| Compound | Functional | Remark | Result |
|---|---|---|---|
| single Cu adatom on 1 ML pseudomorphic W/Ru(0001) | transition-state theory on PBEsol with r2SCAN+rVV10's prefactor | not checked against measurements; the added element's arrangement is assumed; only a scale, as the barrier is under 3 kT | single-path hopping rate in the most favourable direction at 250 °C 2.1e+11 s⁻¹; single-path hopping rate in the most favourable direction at 400 °C 3.4e+11 s⁻¹ |
| a single Ni adatom on Cu(100) | transition-state theory on RPBE with r2SCAN+rVV10's prefactor | the same calculation in r2SCAN+rVV10 missed its lab check on barriers | single-path hopping rate in the most favourable direction at 25 °C 0.80 s⁻¹; single-path hopping rate in the most favourable direction at 100 °C 280 s⁻¹; single-path hopping rate in the most favourable direction at 250 °C 220000 s⁻¹; single-path hopping rate in the most favourable direction at 400 °C 9e+06 s⁻¹ |
| a single Co adatom on Co(0001) with Bi in a quarter of its top layer | transition-state theory on RPBE | not checked against measurements; the adatom is metastable, as it's lower once it enters or rearranges the surface; the added element's arrangement is assumed | single-path hopping rate in the most favourable direction at 25 °C 140 s⁻¹; single-path hopping rate in the most favourable direction at 100 °C 16000 s⁻¹; single-path hopping rate in the most favourable direction at 250 °C 3.6e+06 s⁻¹; single-path hopping rate in the most favourable direction at 400 °C 7.2e+07 s⁻¹ |
| a single Cu adatom on one layer of pseudomorphic Pt on W(110) | transition-state theory on PBEsol with r2SCAN+rVV10's prefactor | not checked against measurements; the added element's arrangement is assumed | single-path hopping rate in the most favourable direction at 25 °C 5.3e+06 s⁻¹; single-path hopping rate in the most favourable direction at 100 °C 6.5e+07 s⁻¹; single-path hopping rate in the most favourable direction at 250 °C 1.1e+09 s⁻¹; single-path hopping rate in the most favourable direction at 400 °C 5.6e+09 s⁻¹ |
| single Ru adatom on Au-substituted Mo(110) (Au in 1/4 of the top layer) | transition-state theory on PBEsol with r2SCAN+rVV10's prefactor | not checked against measurements; the added element's arrangement is assumed | single-path hopping rate in the most favourable direction at 25 °C 7.1e-13 s⁻¹; single-path hopping rate in the most favourable direction at 100 °C 5.9e-08 s⁻¹; single-path hopping rate in the most favourable direction at 250 °C 0.024 s⁻¹; single-path hopping rate in the most favourable direction at 400 °C 30 s⁻¹ |
| Mn on graphene (one adsorbed atom) | transition-state theory on PBEsol | the same calculation in r2SCAN+rVV10 missed its lab check on barriers; the prefactor is assumed, and may be tenfold off; only a scale, as the barrier is under 3 kT | single-path hopping rate in the most favourable direction at 250 °C 7.8e+11 s⁻¹; single-path hopping rate in the most favourable direction at 400 °C 1.8e+12 s⁻¹ |
| single Ag atom adsorbed on Pd(100) | transition-state theory on PBEsol | the same calculation in r2SCAN+rVV10 missed its lab check on barriers | single-path hopping rate in the most favourable direction at 25 °C 830 s⁻¹; single-path hopping rate in the most favourable direction at 100 °C 67000 s⁻¹; single-path hopping rate in the most favourable direction at 250 °C 1e+07 s⁻¹; single-path hopping rate in the most favourable direction at 400 °C 1.6e+08 s⁻¹ |
| isolated Rh adatom on 2 ML of pseudomorphic Rh on Ir(111) | transition-state theory on r2SCAN+rVV10 with PBEsol's prefactor | not checked against measurements; the program warned about an electronic state; functionals disagree on its spin; the slab's magnetism may be an artefact; the added element's arrangement is assumed | single-path hopping rate in the most favourable direction at 25 °C 2.8e+08 s⁻¹; single-path hopping rate in the most favourable direction at 100 °C 1.8e+09 s⁻¹; single-path hopping rate in the most favourable direction at 250 °C 1.5e+10 s⁻¹; single-path hopping rate in the most favourable direction at 400 °C 4.7e+10 s⁻¹ |
| isolated Ru_ad on Ta(110) (biaxial tension, ε = 1.5%) | transition-state theory on PBEsol with r2SCAN+rVV10's prefactor | not checked against measurements | single-path hopping rate in the most favourable direction at 25 °C 1.3 s⁻¹; single-path hopping rate in the most favourable direction at 100 °C 340 s⁻¹; single-path hopping rate in the most favourable direction at 250 °C 200000 s⁻¹; single-path hopping rate in the most favourable direction at 400 °C 6.9e+06 s⁻¹ |
| a single Co adatom on bare GaAs(110) | transition-state theory on rev-vdW-DF2 with r2SCAN+rVV10's prefactor | the same calculation in r2SCAN+rVV10 missed its lab check on barriers; it lies within the top layers, so is no ordinary adatom; assumes that the spin changes freely along the path | single-path hopping rate in the most favourable direction at 25 °C 180 s⁻¹; single-path hopping rate in the most favourable direction at 100 °C 21000 s⁻¹; single-path hopping rate in the most favourable direction at 250 °C 4.7e+06 s⁻¹; single-path hopping rate in the most favourable direction at 400 °C 9.5e+07 s⁻¹ |